Calculated properties

We ran DFT-r2SCAN on a neutral O monovacancy (V(O)) in LiAlTiO4 (lithium aluminum titanium oxide) (space group P4_122) and found that its change in net magnetic moment per vacancy is 0.00 μ_B.
When a neutral N vacancy in Zr5C4N (space group R-3m) is calculated with DFT-r2SCAN, the change in net magnetic moment per vacancy is 0.00 μ_B.